When a substitutional Bi impurity at the Te site (6-fold site) in a sheet of As$_4$S$_3$Te$_3$ (1 in 6) is calculated with PBEsol (remark: doubtful), the work function is 5.34 eV. When a (10$\bar{1}$0) surface slab of Ir$_3$Mg$_2$Sb (about 8 Å thick (on the ordered crystal's own axes), with Zn for the outermost Mg) is calculated with optB88-vdW, the work function is 5.13 eV. We ran r2SCAN on the CrFrSe$_2$ (11$\bar{2}$0) surface [R3m] (5.8 Å film) and found that its work function is 3.19 eV. When the (010) surface of CaMg5Se6 [C2/m] (5.9 Å film) is calculated with LDA, the work function is 4.60 eV.